the aqueous cleavage of the Ge-Ge bond of GeH(OH)2-GeH3 (a cluster model of germanium) by water (3 further explicit waters, in pure water, direct path with no adduct) was studied in ωB97M-V/SMD//B3LYP-D4 (remark: this method missed its lab check), where its electronic energy of the pre-reaction complex with respect to the separated reactants equals -36.1 kJ mol⁻¹, its electronic energy of the first transition state relative to the separated reactants (Ge-O forms, Ge-Ge breaks and H transfer) equals 96.3 kJ/mol, its ΔE_el(INT, bond cleaved, new group on the central atom) vs. separated reactants equals 89.2 kJ mol⁻¹, its electronic energy of the second transition state (2 hydrogen transfers) with respect to the isolated reactants equals 113.1 kJ mol⁻¹ and its ΔE_el(separated reactants → product complex) equals -31.1 kJ mol⁻¹.

Within ωB97M-V/SMD//B3LYP-D4, the aqueous cleavage of the Si-O bond of Si(C2H5)(OH)2-OSiH3 (a cluster model of a low-k film or a silane's monolayer) by F⁻ (associative attack at 1 molar etchant, with 3 more water molecules included explicitly) (remark: this method missed its lab check) is found to have an electronic energy of the pre-reaction complex with respect to the separated reactants of -58.8 kJ mol⁻¹, an electronic energy of TS1 (Si–F bond formation) relative to the isolated reactants of -23.6 kJ mol⁻¹, an electronic energy ΔE of the addition intermediate referenced to the free reactants of -40.0 kJ mol⁻¹, an electronic energy of TS2 (Si-O bond cleavage) relative to the separated reactants of -15.3 kJ mol⁻¹ and a ΔE_el(separated reactants → product complex) of -34.4 kJ mol⁻¹.

Within ωB97M-V/SMD//B3LYP-D4, the reaction of the F⁻ anion with Si(OH)F2–OSiH3 (model compound for SiO2) that cleaves the Si–O linkage in water (associative attack at 1 molar etchant, with 3 more water molecules included explicitly) (remark: this method missed its lab check) is found to have an electronic energy of the pre-reaction complex with respect to the separated reactants of -56.4 kJ mol⁻¹, an electronic energy of INT1 (adduct) relative to the isolated reactants of -89.5 kJ mol⁻¹, a ΔE‡_elec (separated reactants → TS2, Si–O bond formation) of -61.4 kJ mol⁻¹, an electronic energy of the addition intermediate Int2 relative to the separated-reactant asymptote of -72.5 kJ mol⁻¹, a ΔE_elec of the third TS (2 H transfers) relative to the isolated reactants of -29.0 kJ mol⁻¹ and an electronic energy of the third intermediate (an adduct) with respect to the isolated reactants of -52.9 kJ mol⁻¹.

Within ωB97M-V/SMD//B3LYP-D4, the reaction of the F⁻ anion with SiH(SiH3)2–GeH3 (model compound for SiGe) that cleaves the Si–Ge linkage in water (associative attack at 1 molar etchant, with 3 more water molecules included explicitly) (remark: this method missed its lab check) is found to have an electronic energy of the pre-reaction complex with respect to the separated reactants of -22.3 kJ mol⁻¹, an electronic energy of TS1 (Si–F bond formation) relative to the isolated reactants of -10.6 kJ mol⁻¹, an electronic energy of INT1 (adduct) relative to the isolated reactants of -13.9 kJ mol⁻¹, an E_el(INT2, bond cleaved, new group on the center) − E_el(separated reactants) of 15.0 kJ mol⁻¹, an electronic energy of the third transition state relative to the separated reactants (Si-O forms and H transfer) of 49.1 kJ/mol and a ΔE_el(separated reactants → product complex) of -56.2 kJ mol⁻¹.

H3O⁺-mediated Ti–O bond hydrolysis in TiF3–OTi(OH)3 (TiO2 cluster model) in aqueous solution (microsolvated by 3 additional H2O, c(etchant) = 1 mol/L, bond hydrolysis) was studied in ωB97M-V/SMD//B3LYP-D4 (remark: this method missed its lab check; probably too high, as the hydronium must stay beside the bond; includes the metal's uptake of water; the metal may hold too few waters; forms with a further bridge, which can be much lower, were left out), where its electronic energy of the pre-reaction complex with respect to the separated reactants equals -109.6 kJ mol⁻¹, its ΔE‡ for Ti–O cleavage relative to separated reactants equals -31.8 kJ mol⁻¹ and its ΔE_el(separated reactants → product complex) equals -42.7 kJ mol⁻¹.

Within ωB97M-V/SMD//B3LYP-D4, water-mediated B–F bond cleavage in aqueous [B(OH)F2–F]⁻ (3 further explicit waters, in pure water, dissociative path) (remark: this method missed its lab check) is found to have an electronic energy of the pre-reaction complex with respect to the separated reactants of -28.9 kJ mol⁻¹, an electronic energy of the intermediate relative to the separated reactants (with the bond broken and nothing in its place) of 44.8 kJ/mol and a ΔE_el(separated reactants → product complex) of -3.8 kJ mol⁻¹.

the aqueous cleavage of the Ga-N bond of Ga(OH)2(H2O)-NHGa(OH)2(H2O) (a cluster model of GaN) by H2SO4 (3 further explicit waters, etchant at 1 mol/L, its parts already together, a path on which the metal first binds the new group) was studied in ωB97M-V/SMD//B3LYP-D4 (remark: this method missed its lab check; includes the metal's uptake of water; the metal may hold too few waters; forms with a further bridge, which can be much lower, were left out), where its electronic energy of the pre-reaction complex with respect to the separated reactants equals -111.9 kJ mol⁻¹, its electronic energy change from separated reactants to the intermediate in which the metal has gained a ligand other than water and the bond is still intact equals -149.1 kJ mol⁻¹, its electronic energy of TS2 (Ga-N bond cleavage) relative to the separated reactants equals -73.0 kJ mol⁻¹ and its ΔE_el(separated reactants → product complex) equals -151.9 kJ mol⁻¹.

hydrolysis of the Si–Ge bond in the SiGe cluster model SiHF2-GeH3 by H2O in aqueous solution (associative mechanism, in pure water, 3 extra water molecules treated explicitly) was studied in ωB97M-V/SMD//B3LYP-D4 (remark: this method missed its lab check), where its electronic energy of the pre-reaction complex with respect to the separated reactants equals -24.3 kJ mol⁻¹, its ΔE_el(separated reactants → TS1, Si–O formation + 2 H transfers) equals 3.0 kJ mol⁻¹, its electronic energy ΔE of the addition intermediate referenced to the free reactants equals -26.8 kJ mol⁻¹, its TS2 electronic energy referenced to the free reactants (Si-Ge bond-breaking step involving 2 H transfers) equals 26.6 kJ mol⁻¹ and its ΔE_el(separated reactants → product complex) equals -124.7 kJ mol⁻¹.